Calculated properties

monoclinic ZrO$_{2}$ (space group No. 14), Ir dopant on a Zr site, charge +2, spin 3/2, about C1 symmetry, nucleus: Zr with 7 O at 2.04 to 2.25 Å, 3.23 Å from the atom with the most spin by r2SCAN on HSE06 geometries (remark: hardly checked against measurements for such a metal; the isotropic part is numerically unsure by about 3 MHz; the isotropic part lacks core polarization; in a test radical the isotropic part was over 25% off the all-electron value) => ⁹¹Zr Fermi contact term A$_{iso}$ -5.44 MHz
HfZrO4 (space group Pc), Al on Zr's site next to W on Hf's site, polar orthorhombic phase, Hf and Zr in alternate (001) planes, charge 0, spin 1/2, about C1 symmetry, nucleus: Zr with 7 O at 2.03 to 2.31 Å, 3.45 Å from the atom with the most spin by HSE06 (remark: hardly checked against measurements for such a metal; the isotropic part is numerically unsure by about 3 MHz; the isotropic part lacks core polarization) => ⁹¹Zr Fermi contact term A$_{iso}$ -8.83 MHz